Calculated properties

Formula  Space group  Case  Method  Remark  Calculated VBM–CBM gap [eV]
strontium lead copper arsenide SrPbCu₂As₂  No. 164  -  HSE12  doubtful  0.25
Sc-In-Sn-Al compound ScInSnAl  No. 2  -  rev-vdW-DF2  -  0.00
gold scandium sulfide AuScS₂  No. 166  -  hybrid DFT (HSE06)  -  2.17
TaNbW2Mo8  P-1  +1.2% biaxial strain in the (100) plane  DFT (r2SCAN)  -  0.00